Simulation summary

When orthorhombic holmium zirconium oxide HoZrO₃ (Pnma, No. 62) is calculated with r2SCAN, the enthalpy of formation is -3.48 eV/atom.